A free-standing 3.07 nm thick (111) film of Al3Sc (space group Pm-3m) (13 atomic layers, with 3.5 H atoms/nm² adsorbed in an ordered layer on the top face, 300 K, current along [10-1]) was studied in RPBE on rescaled r2SCAN geometries (remark: not checked against measurements), where its ballistic conductance per width (Fermi level shifted by -0.2 eV) equals 15.8 G₀/nm, its ballistic conductance per width (Fermi level shifted by -0.1 eV) equals 14.3 G₀/nm, its ballistic conductance per width (Fermi level shifted by +0.1 eV) equals 15.3 G₀/nm and its ballistic conductance per width (Fermi level shifted by +0.2 eV) equals 14.7 G₀/nm.